First-principles data

Sr2Ni2SnSi3 (space group Cm) | AM05 (remark: doubtful: it includes the strain energy of another functional's geometry) | energy of mixing from SrNiSi2 and SrNiSn2 in the Cmcm structure 27.39 meV/atom